Computed values

crystal; space group; case; method; result
tetragonal MoAl4; #87; -; mBEEF; DOS within ~0.2 eV of EF 0.481 states/eV per atom
tetragonal Cs2AuH5; #107; biaxially strained by -3% in the (001) plane; HSE03; calculated VBM–CBM gap 2.0 eV
Ac2Lu4O8IBr; I4/mmm; -; MACE-MPA-0+D3(BJ) (machine-learned potential); formation energy per atom -3.4 eV atom⁻¹
rhombohedral CdZn3SnO6; #160; -; r2SCAN; formation energy per atom -1.5 eV atom⁻¹